Computed values

MACE-MPA-0 (machine-learned potential) run on cubic perovskite BaPbO3 finished: G_H = 54.32 GPa, Hill-averaged Young's modulus = 137.3 GPa, elastic stiffness constant C11 = 188.5 GPa, elastic stiffness constant C12 = 51.26 GPa, elastic stiffness constant C44 = 46.44 GPa
rigid-ion Morse (force field) run on BaSrSnTiO6 (Pmmm) finished: G_H = 90.89 GPa, Hill-averaged Young's modulus = 229.2 GPa, maximum phonon frequency at Γ (simulation cell) = 751.4 cm⁻¹
PBEsol run on AlGaPAs (Pm) finished: G_H = 44.97 GPa, Hill-averaged Young's modulus = 113.2 GPa, mixing enthalpy with respect to Pmn21 Al2PAs and Pmn21 Ga2PAs = 4.083 meV/atom, Poisson's ratio (Hill) = 0.258, theoretical Vickers hardness (H_v, empirical model) = 6.790 GPa, v_L (polycrystal) = 5.937 km s⁻¹
PET-OMat-S (machine-learned potential) run on Ca3Zn6As3Bi2P (P31m) finished: G_H = 21.11 GPa, Hill-averaged Young's modulus = 55.16 GPa, maximum phonon frequency at Γ (simulation cell) = 276.3 cm⁻¹, mixing enthalpy with respect to P3m1 CaZn2AsBi and P3m1 CaZn2AsP = 2.380 meV/atom
PET-OMat-S (machine-learned potential) run on Al4P3As (Pm) finished: G_H = 44.49 GPa, Hill-averaged Young's modulus = 112.1 GPa, Poisson's ratio (Hill) = 0.259, theoretical Vickers hardness (H_v, empirical model) = 6.718 GPa
PET-OMat-S (machine-learned potential) run on WMoC (P21212) finished: G_H = 147.0 GPa, Hill-averaged Young's modulus = 380.3 GPa
MACE-MPA-0 (machine-learned potential) run on Al2InGa5As8 (Cm) finished: G_H = 30.60 GPa, Hill-averaged Young's modulus = 79.43 GPa, maximum phonon frequency at Γ (simulation cell) = 335.8 cm⁻¹, mixing enthalpy with respect to Cm In3Ga5As8 and Cm Al3Ga5As8 = 3.039 meV/atom, Poisson's ratio (Hill) = 0.298, theoretical Vickers hardness (H_v, empirical model) = 4.620 GPa
PET-OMAD-S (machine-learned potential) run on TaNb4N5 (P-6m2) finished: G_H = 189.7 GPa, Hill-averaged Young's modulus = 470.0 GPa, elastic stiffness constant C11 = 524.5 GPa, elastic stiffness constant C12 = 175.1 GPa, elastic stiffness constant C13 = 157.7 GPa, elastic stiffness constant C33 = 685.6 GPa